DFT results

crystal; symmetry; system; theory; E_f [eV atom⁻¹]
tin platinum oxide SnPtO4; Cmmm; -; MACE-MPA-0 (machine-learned potential); -1.19
Y2PdGe2; P4/mbm; -; PBEsol; -0.96
strontium rhodium cobalt silicide SrRhCoSi2; I-4m2; -; PBEsol; -0.75
Ta2CSb2; R-3m; 2D sheet, 1L; rVV10; -0.19
TiPdSi; Pnma; -; r²SCAN+D3(BJ); -0.91
intermetallic Nb2CoAl3; P6_3/mmc; -; MACE-MPA-0 (machine-learned potential); -0.47
niobium triselenide; P2_1/m; -; rev-vdW-DF2; -0.68
Mg2Cd2Zn4Te3Se5; Pm; -; PBEsol; -0.62